Simulation summary

Task: estimate the HSE06 hybrid DFT result for Pr3BiO6 (space group R-3).
Answer: enthalpy of formation -2.80 eV atom⁻¹